Task: estimate the HSE result for AgBi<sub>5</sub>Nb<sub>4</sub>O<sub>18</sub> (space group Cm, #8).
Answer: calculated smallest direct gap 3.68 eV and calculated fundamental gap including spin–orbit effects 3.21 eV

Q: What does r²SCAN give for the (131) surface of Sc5O6 (space group C2/m)?
A: The adsorption energy of intact CH<sub>4</sub> (r²SCAN) is -0.15 eV.

Task: estimate the r²SCAN result for a neutral O monovacancy in SrSmAlO<sub>4</sub> (space group I4mm, #107) (O-rich regime).
Answer: formation energy 6.6 eV

Task: estimate the r2SCAN, against HSE06's band edges result for a Sb-for-Sn substitution in MgBeSn<sub>2</sub>P<sub>4</sub> (space group I-4, #82).
Answer: donor ionisation energy (E<sub>C</sub> − E<sub>D</sub>) 0.70 eV, defect acceptor level above the valence band edge 1.59 eV, deepest defect transition level, from the nearer of the VBM and CBM 0.70 eV, defect luminescence band maximum 0.92 eV and classical energy barrier to non-radiative capture at the defect 0.85 eV

Task: estimate the r²SCAN result for Ag<sub>6</sub>TlTe<sub>2</sub> (space group P4/mmm, #123).
Answer: net magnetic moment μ 0.0 μB per atom

Task: estimate the r2SCAN+rVV10 result for BiSb3Te6 (space group Cm).
Answer: net magnetic moment μ 0.0 μB per atom

Q: What does the study of adsorption in BEEF-vdW (on RPBE's structures) give for the (110) Sc<sub>4</sub>Pd<sub>3</sub>In surface (space group Im-3m, #229) (slab: large)?
A: The BEEF-vdW ensemble spread of the H* binding energy is 0.11 eV, the BEEF-vdW ensemble spread of the O* binding energy is 0.31 eV and the σ<sub>BEEF</sub>-vdW(ΔE<sub>ads</sub>(H) − ΔE<sub>ads</sub>(O)) is 0.21 eV.

Q: What does r²SCAN give for Cu<sub>8</sub>Ga<sub>7</sub>TcO<sub>16</sub> (space group P1, #1)?
A: The density is 5.99 g/cm^3, the decomposition energy (negative if stable) is 235 meV per atom and the crystal binding energy relative to isolated atoms is 4.45 eV/atom.

Task: estimate the r²SCAN result for the (310) Gd<sub>3</sub>Pd<sub>6</sub>Al<sub>2</sub> surface (space group Im-3m, #229).
Answer: surface energy γ 1.4 J/m²

Q: What does r2SCAN+rVV10 give for Bi4Te5Se (space group C2/m)?
A: The net magnetic moment μ is 0.0 μB per atom.

Q: What does r2SCAN+rVV10 give for MgZnSi2P4 (space group I-4)?
A: The heat of formation is -0.4 eV/atom.

Task: estimate the r²SCAN result for MgAg<sub>4</sub>In (space group C2/m, #12).
Answer: elastic shear modulus 19 GPa and Young's modulus E 52 GPa

Task: estimate the r2SCAN+rVV10 result for the (001) KCuSe<sub>4</sub> surface (space group P2<sub>1</sub>2<sub>1</sub>2<sub>1</sub>, #19).
Answer: surface energy γ 0.3 J/m²

Task: estimate the r²SCAN result for ScPtCd (space group Cmcm, #63).
Answer: elastic shear modulus 39 GPa and Young's modulus E 105 GPa

Q: What does r²SCAN give for CuCdGaS<sub>3</sub> (space group I-42d, #122)?
A: The ion-clamped dielectric constant (r²SCAN) is 6.93.

Q: What does r2SCAN+rVV10 give for LiRhIn<sub>4</sub> (space group I4/mcm, #140)?
A: The elongation of the equilibrium crystal habit is 1, the flatness of the crystal's equilibrium form is 1.09, the largest {hkl} Wulff area fraction is 32 %, the Wulff-averaged surface energy is 0.90 J/m², the energy of formation of a 5 nm nanocrystal is -0.197 eV/atom and the Wulff shape sphericity Ψ is 0.97.

Task: estimate the r²SCAN result for the (131) surface of V20Si4C7P (space group Cmm2).
Answer: surface energy γ 3.0 J/m²

Q: What does rev-vdW-DF2 give for YBiTe3 (space group R3m)?
A: The net magnetic moment μ is 0.0 μB per atom.

Q: What does r2SCAN+U give for FeO (space group I-4m2, #119)?
A: The bulk modulus K is 113 GPa.
Experimentally, FeO (wustite, Fm-3m) has a bulk modulus of 153 GPa (isothermal).

Q: What does r2SCAN+rVV10 give for Ca<sub>2</sub>Ti<sub>2</sub>O<sub>5</sub>Br<sub>2</sub> (space group I4/mmm, #139)?
A: The density is 3.76 g/cm^3, the decomposition energy (negative if stable) is 19 meV per atom and the crystal binding energy relative to isolated atoms is 5.98 eV/atom.

Task: estimate the r2SCAN+rVV10 result for Cu<sub>2</sub>ZnIn<sub>2</sub>S<sub>5</sub> (space group Cm, #8).
Answer: density 4.69 g/cm^3, decomposition energy (negative if stable) 12 meV per atom and crystal binding energy relative to isolated atoms 3.74 eV/atom

Task: estimate the r2SCAN+U result for Y<sub>7</sub>ScCr<sub>8</sub>Te<sub>8</sub>O<sub>48</sub> (space group P-1, #2).
Answer: density 5.46 g/cm^3 and decomposition energy (negative if stable) 6 meV per atom

Task: estimate the a search for surface states (r2SCAN) result for orthorhombic ZnSiN2 (space group Pna21) (face: (0 1 0)) (remark: may differ on a face or cut of like energy).
Answer: calculated portion of the bandgap spanned by surface states 0.78 eV, calculated extent of occupied surface states into the band gap 0.37 eV and calculated extent of unoccupied surface states into the band gap 0.41 eV

Task: estimate the r2SCAN+U+rVV10 result for TmCrO<sub>3</sub> (space group Pnma, #62).
Answer: density 8.47 g/cm^3 and decomposition energy (negative if stable) -59 meV per atom

Q: What does r2SCAN+rVV10 give for GaSnS<sub>3</sub> (space group P-31m, #162)?
A: The heat of formation is -0.4 eV/atom.

Q: What does GGA-PBEsol give for the (-111) La<sub>17</sub>Sc<sub>6</sub>SbO<sub>36</sub> surface (space group P1, #1) (remark: may be polar)?
A: The surface energy γ is 1.0 J/m².

Q: What does r²SCAN give for BaCu<sub>2</sub>In<sub>5</sub> (space group Immm, #71)?
A: The elastic shear modulus is 31 GPa and the Young's modulus E is 79 GPa.

Task: estimate the HSE06+D3 result for Bi4Te3Se3 (space group R3m).
Answer: calculated smallest direct gap 0.40 eV, calculated fundamental gap including spin–orbit effects 0.22 eV, density 8.15 g/cm^3 and decomposition energy (negative if stable) 0 meV per atom

Task: estimate the r²SCAN result for the (111) W<sub>3</sub>Cr<sub>5</sub> surface (space group Amm2, #38).
Answer: surface energy γ 3.0 J/m²

Q: What does r²SCAN give for PdPt4 (space group I4/m)?
A: The average volume per atom is 15 A^3/atom.

Q: What does r²SCAN give for Sc3Zr5N8 (space group R-3m)?
A: The bulk modulus K is 244 GPa.

Task: estimate the r²SCAN result for Ga24WB7N32 (space group P1).
Answer: density 6.01 g/cm^3, decomposition energy (negative if stable) 268 meV per atom and crystal binding energy relative to isolated atoms 4.80 eV/atom